First-principles data

Calculations on YCo6Ge6 [P6/mmm, #191] (in the unit cell of ScCo6Ge6) with PBE yield a density of states within about 0.4 eV of the Fermi level of 0.697 states/eV per atom.

Calculations on SnO2 [P42/nmc] with PBE yield a formation energy of -1.33 eV/atom. Experimentally, SnO2 (rutile, P42/mnm) has a formation enthalpy of -580 kJ/mol, or -2 eV/atom.

Calculations on Nb5CN4 [R-3m, #166] (P = 6 GPa) with r2SCAN yield a change in volume of -1.837 %.

Calculations on ordered In0.25Al0.75P [P3m1, #156] ((11-20) biaxial strain, ε = +3%) with PBEsol0 yield a computed band gap of 2.49 eV.

With PBE+U, we obtain for V4HgO10 [C2/m, #12] a net magnetic moment of 0.07 μB/atom.

With PBE+D3(BJ), we obtain for Bi2SbTe3 [P3m1, #156] a lattice constant a of 4.378 Å, a lattice constant c of 23.79 Å, a density of 7.758 g/cm³ and a mean distance to the nearest neighbour of 3.071 Å.

Calculations on CSi7 [R3, #146] with LDA yield a volume of 15.3 Å³/atom.

With r2SCAN, we obtain for ordered ZrSi0.5Ge0.5 [Pmn21, #31] a density of states within about 0.2 eV of the Fermi level of 0.219 states/eV per atom.

With revPBE, we obtain for Lu6AuIn [Pm-3, #200] (remark: doubtful: it includes the strain energy of another functional's geometry) a formation energy of -0.21 eV/atom.

With rVV10, we obtain for CuSn2ZnO4 [P4mm, #99] a density of states within about 0.2 eV of the Fermi level of 0.250 states/eV per atom.

Calculations on fcc lanthanum(III) hydride (uniaxial strain ε = -1% along [110]) with revPBE (remark: doubtful) yield a density of states within about 0.2 eV of the Fermi level of 0.020 states/eV per atom.

With PBEsol, we obtain for ordered Ta0.5Nb0.5P [Pc, #7] ((001) biaxial strain, ε = -1%) a longest distance from Ta to its first shell of neighbours of 2.512 Å and a strain normal to the (001) plane of 0.957 %.

With WC, we obtain for γ′-Cu3Al a density of states within about 0.2 eV of the Fermi level of 0.316 states/eV per atom.

With MS2, we obtain for Hf3WO8 [Amm2, #38] (remark: doubtful: it includes the strain energy of another functional's geometry) a formation energy of -3.08 eV/atom.

Calculations on LaSiGeTaO8 [I-4m2, #119] ((100) biaxial strain, ε∥ = +1.5%, ε⊥ = 0) with AM05 (remark: doubtful) yield a hole mass (harmonic mean over directions) of 0.957 m_e.

With PET-OMat-S (machine-learned potential), we obtain for TiWVN3 [Imm2] a formation energy of -0.93 eV/atom.

Calculations on L10 PtZn ((001) biaxial strain, ε = -1.2%) with PBEsol yield a density of states within about 0.2 eV of the Fermi level of 0.225 states/eV per atom, a mean Fermi velocity of 11.44 10⁵ m/s, an energy relative to the unstrained cell of 2.326 meV/atom and a mean in-plane stress, positive in tension of -2.329 GPa.

With SevenNet-0 (machine-learned potential), we obtain for Ca3GeAs [Pm-3m, #221] (remark: without LO-TO splitting) a highest zone-center phonon frequency of 308 cm-1.

With AM05, we obtain for Zr4V4W3Re [C2/m] (+2% uniaxial strain along [100], other dimensions held) an energy relative to the unstrained cell of 5.953 meV/atom and a uniaxial stress, positive in tension of 5.240 GPa.

Calculations on TiSiC2 [P3m1] with PBEsol yield a hole mass (harmonic mean over directions) of 0.626 m_e.

With r²SCAN+D3(BJ), we obtain for ZrSn2S6 [C2/m, #12] ((001) biaxial strain, ε = -0.75%) a mean electron effective mass of 0.75 m_e.

With r²SCAN+rVV10, we obtain for ordered Si0.5Ge0.5 [Cm, #8] ((001) biaxial strain, ε = +3%) a hole mass (harmonic mean over directions) of 0.145 m_e, an energy relative to the unstrained cell of 23.09 meV/atom and a mean in-plane stress, positive in tension of 5.546 GPa.

Calculations on In2PSb [P3m1] with PBE yield a lowest optical phonon at the zone centre (negative if imaginary) of 39.35 cm⁻¹.

Calculations on WMoGe2Si2 [P4/mmm, #123] with PBE (remark: doubtful: it includes the strain energy of another functional's geometry) yield a formation energy of -0.20 eV/atom.